{"formula": "Y4C2Te", "sg": "R-3m", "xc": "r2SCAN+rVV10", "formation energy [eV per atom]": -0.77}
{"formula": "Ca5Si2N6", "sg": "C2/m", "xc": "r2SCAN meta-GGA", "formation energy [eV per atom]": -1.35}